When Na2PdO2 (orthorhombic) is measured, the density is 4.6 g/cm³ (X-ray density, X-ray diffraction). When Na2PdO2 (Immm) is calculated with r²SCAN, the density is 4.55 g cm⁻³, the signed distance to the hull of all other phases (positive above) is -78 meV per atom and the E_coh is 3.62 eV/atom.